At the r2SCAN meta-GGA level, Te as a dilute alloying solute in orthorhombic SrRuO₃ (remark: it replaces Ru) shows a heat of solution at saturation of 1.44 eV and a change of volume of 5.9 Å³ per solute atom. At the r²SCAN+rVV10 level, a randomly substituted solid solution of Hg₀.₇₃₃Ru₀.₂₆₇S (F-43m) (remark: The cell didn't keep the structure that is given, since its atoms moved up to 1.1 Å from their sites, so its values are those of a distorted form) shows a mixing energy of 97.1 meV/atom, an interaction parameter of 0.993 eV per shared site, a net spin moment of 0.00 μB/atom, a density of 7.59 g/cm³ and a volume above Vegard's law of -2.5 %. According to r²SCAN with HSE06 band edges, Mg on Ge's site in post-perovskite MgGeO3 (Cmcm) (in the growth that favours it most) (remark: further charges may be stable) has a formation energy with Fermi level in mid gap of 1.31 eV. According to r2SCAN meta-GGA, a (141)-oriented orthorhombic Ni₇Ge₄ surface (Imm2) (terminated by NiGe over NiGe₂) has a work function of 4.75 eV.